| Crystal | Space group | Theory | ΔEf [eV atom⁻¹] |
|---|---|---|---|
| InSeBr | P21/c | HSE06+D3 | -0.79 |
| HgAs4 | P41212, #92 | r²SCAN | 0.05 |
| La2YGa3O9 | P3c1, #158 | r²SCAN | -2.95 |
| TaAu2 | P6/mmm, #191 | r²SCAN+rVV10 | -0.07 |
| Sr3Al2Si3O12 | Ia-3d, #230 | r²SCAN0 | -3.26 |
| Cs2ZnAlAs2I | I-4m2, #119 | r²SCAN | -0.94 |
| TiTaN2 | P4/mmm, #123 | r²SCAN | -1.50 |
| TlNi3ScHf3Te8 | P3m1, #156 | r²SCAN | -0.86 |